Computed values

Task: estimate the PBEsol on HSE06 geometries result for the Na(Mg)–Li(Mg) complex in MgO (Fm-3m) (charge 0, spin 1, about C2v symmetry, nucleus: Mg with 6 O at 2.07 to 2.15 Å, 2.15 Å from the atom with the most spin, mean of 4 alike) (remark: HSE06, which gave the structure, may spread the hole too far).
Answer: ²⁵Mg NQCC 1.47 MHz and integrated spin magnetization in the atom's Voronoi volume -0.004 electrons